conversion of H₃PO₄ and Hf(OH)₃(NHHfF₃) to P(O)(OH)₂(OHfF₃) and Hf(OH)₃(NH₂) in an aqueous medium, non-ionized species at 1 mol·L⁻¹ in pure water, solvent not modeled explicitly / ωB97M-V/SMD//B3LYP-D4 (remark: checked against only a few measurements) / reaction Gibbs energy ΔrG at 25 °C -66.7 kJ mol⁻¹ / electronic reaction energy -66.0 kJ mol⁻¹
the aqueous reaction HCl + Ta(O)(OH)2(NHTa(O)(OH)2) → Ta(O)(OH)2(NH2) + Ta(O)Cl(OH)2, undissociated molecules at 1 mol/L in pure water, no explicit solvent / DLPNO-CCSD(T)/CBS//B3LYP-D4 plus ωB97M-V/SMD solvation (remark: checked against only a few measurements) / reaction Gibbs energy ΔrG at 25 °C -61.2 kJ mol⁻¹